Simulation summary

We ran r2SCAN on B on Si's site next to interstitial Mn in diamond cubic Si (space group Fd-3m) (charge 0, Cs but nearly C3v symmetry, local vibrational mode: the 3rd highest of 3) (remark: less sure, as it changed much in a smaller cell) and found that its harmonic wavenumber is 529 cm-1 and its harmonic vibrational frequency with the defect's ¹¹B replaced by ¹⁰B is 545 cm-1.
When Cd on Ga's site next to N on P's site in zinc-blende GaP (space group F-43m) (charge -1, C3v symmetry, local vibrational mode: the 2nd highest of 2) is calculated with RPBE at r²SCAN's lattice, the harmonic vibrational frequency (64-site supercell, single k-point) is 443 cm-1.
We ran r²SCAN+rVV10 on the band of the twist of CH2 bonded to C and Ir (mixed with the bend of CH bonded to two C and Pt; one mode per cell) at the reacting site after the step Pt(MeCp)Me3 → C9H15Pt* + H* (Pt(MeCp)Me3 dissociates at a C-H bond of the ring's methyl) on Ir(111) with 0.25 ML of O in fcc hollows, (2×2) (supercell cross-section 1.0 nm²) (remark: such values missed their lab check in r2SCAN+rVV10; the product may have lower forms) and found that its harmonic wavenumber is 1071 cm-1 and its vibrational wavenumber in the harmonic approximation with hydrogen exchanged for deuterium is 816 cm-1.
We ran rev-vdW-DF2 on the band of the symmetric C-H stretch of CH3 bonded to Ga (one mode per cell) at the reacting site after the step O-GaMe2* + H2O → O-GaMe(OH)* + CH4 (earlier: GaMe3 binds at O-H and loses Me as CH4) on amorphous InGaZnO<sub>4</sub> surface with 6.9 OH groups per nm² (supercell cross-section 1.2 nm²) (remark: such values missed their lab check in r2SCAN+rVV10; one small patch, and a learned potential made the glass; the product may have lower forms) and found that its harmonic wavenumber is 2961 cm-1.